DFT results

| compound | space group | method | result |
|---|---|---|---|
| Pd₂MgY | P4/mmm | DFT-r2SCAN | calculated band gap 0.00 eV |
| UMgCsF₆ | Imma | r2SCAN+U | electrons per atom (filled shells, F 2p) 5.7; band centre from the valence band top (filled shells, F 2p) -6.41 eV |
| RhRuMnSb | F-43m | DFT-r2SCAN | site moments (Mn) 3.92 μB; site moments (Ru) 0.54 μB; site moments (Rh) 0.53 μB |
| CeMo₃B₄O₁₂ | R32 | r2SCAN+U | mean Bader charge (Ce) 2.26 e; mean Bader charge (Mo) 2.06 e; mean Bader charge (B) 2.42 e; mean Bader charge (O) -1.51 e |
| Al₃InPt₄Ca₂ | P-4m2 | DFT-r2SCAN | field gradient Vzz (Ca) 1.21 ×10²¹ V/m²; field gradient's asymmetry (Ca) 0.15; quadrupole coupling size (Ca) 1.19 MHz; highest NQR line (Ca) 0.255 MHz; field gradient Vzz (In) 0.39 ×10²¹ V/m²; field gradient's asymmetry (In) 0.00 |
| CaMg2Cu9 | P63/mmc | DFT-r2SCAN | interband ε2 (3 eV) 6.9; interband ε2 (5 eV) 4.4 |
| BiSrCs | P4/nmm | DFT-r2SCAN | r2SCAN gap without the coupling 1.32 eV |
| NpSr₂Rb₃Te₆ | C2/m | r2SCAN+rVV10 | energy above hull 67 meV/atom; cohesive energy 3.63 eV/atom; density 4.97 g/cm³ |
| Pu₂PbKCl₈ | Pmmm | DFT-HSE06 | calculated least direct gap 0.13 eV |
| ZnRu₆Zr₅ | Immm | DFT-r2SCAN | reflectance (450 nm) 51 %; reflectance (550 nm) 49 %; reflectance (633 nm) 50 %; reflectance (650 nm) 50 % |
| Ag3(AsF6)Br2 | C2/m | DFT-r2SCAN | mean Bader basin volume (Ag) 22.0 Å³; mean Bader basin volume (As) 5.1 Å³; mean Bader basin volume (Br) 31.1 Å³; mean Bader basin volume (F) 14.0 Å³ |
| In₆Mg₅Ca | Immm | DFT-r2SCAN | resistivity times mean free path along worst axis 12.0 ×10⁻¹⁶ Ω m² |
| Zr₂Se₃ | C2/m | DFT-r2SCAN | absorption of a small sphere in water (400 to 700 nm) 20 μm²/μm³; absorption of a small sphere in water (700 to 1350 nm) 13 μm²/μm³ |
| Zn₃Pd₃Si | R-3m | DFT-r2SCAN | energy of formation -0.41 eV/atom |
| Sn₂Ag₅Sr | Immm | DFT-r2SCAN | mean Bader charge (Sr) 1.43 e; mean Bader charge (Ag) -0.27 e; mean Bader charge (Sn) -0.04 e |
| RuCoNbSc | P4mm | DFT-r2SCAN | magnetisation 0.22 T; spin polarisation at Fermi level 70 % |